Q: What does transition-state theory on RPBE//r²SCAN+rVV10 give for the etch step (*O)2SiF2 + COF2(g) → (*O)SiF3 + *OCOF (COF2 breaking the Si-O back bond; once the site has reacted with 1 HF) on α-cristobalite SiO2(101) slab terminated by 4.9 single Si–OH groups per nm² of surface (1.63 nm² surface cell) (remark: r2SCAN+rVV10 missed its lab check on barriers)?
A: The log10 of the rate of crossing the barrier in s⁻¹ (from the gas at 1 Torr, per free site, 25 °C) is -38.1, the log10 of the rate of crossing the barrier in s⁻¹ (from the gas at 1 Torr, per free site, 250 °C) is -21.6 and the log10 of the rate of crossing the barrier in s⁻¹ (from the gas at 1 Torr, per free site, 600 °C) is -12.6.

Q: What does transition-state theory on rev-vdW-DF2//r²SCAN+rVV10 give for the reaction SiHCl3(g) → SiHCl2* + Cl* (dissociative adsorption) at the two atoms of one dimer (bare Si and bare Si) on otherwise H-covered Si(001)-2×1 (2.36 nm² cell) (remark: r2SCAN+rVV10 missed its lab check on barriers)?
A: The log10 of the rate of crossing the barrier in s⁻¹ (from the gas at 1 Torr, per free site, 400 °C) is 1.9, the log10 of the rate of crossing the barrier in s⁻¹ (from the gas at 1 Torr, per free site, 600 °C) is 1.8, the log10 of the rate of crossing the barrier in s⁻¹ (from the gas at 1 Torr, per free site, 800 °C) is 1.8, the log10 of the rate of crossing the barrier in s⁻¹ (from the gas at 1 Torr, per free site, 1000 °C) is 1.8, the log10 of the rate constant of crossing the barrier in s⁻¹ (from the adsorbed state, 400 °C) is 10.4 and the log10 of the rate constant of crossing the barrier in s⁻¹ (from the adsorbed state, 600 °C) is 10.7.